Computed values

Compound	System	Theory	Remark	Base-10 logarithm of the equilibrium fractional coverage of the intact adsorbate at 250 °C, without reactions
bare TiN(100) slab	TiCl4 adsorbed on a full inhibitor layer of butanethiol (bound by BuSH → C4H9S* + ½ H2; 5.6 per nm²), cell footprint 1.78 nm², gas pressure set to 10 Pa	transition-state theory on rev-vdW-DF2//r2SCAN+rVV10	not checked against measurements; the reference layer relaxed to a lower form; with estimated vibrations	-9.8
Mo(110) (clean surface)	Mo(CO)6 adsorbed on a full inhibitor layer of 1,3-dimethylimidazol-2-ylidene (bound by IMe → C5H7N2* + ½ H2; 2.6 per nm²), less one molecule per cell,, cell footprint 1.54 nm², gas pressure set to 10 Pa	transition-state theory on rev-vdW-DF2//r2SCAN+rVV10	not checked against measurements; with estimated vibrations	-10.5
dimerized Si(100)-(2×1) surface saturated with one H atom per dimer atom	Mo(CO)6 adsorbed, cell footprint 1.18 nm², gas pressure set to 10 Pa	transition-state theory on r2SCAN+rVV10	not checked against measurements	-9.6
W(110) (clean surface)	tetrakis(tert-butoxo)hafnium adsorbed on a full inhibitor layer of 3-hexyne (bound by hexyne → C6H9* + ½ H2; 3.4 per nm²), cell footprint 1.48 nm², gas pressure set to 10 Pa	transition-state theory on rev-vdW-DF2//r2SCAN+rVV10	not checked against measurements; with estimated vibrations	-11.0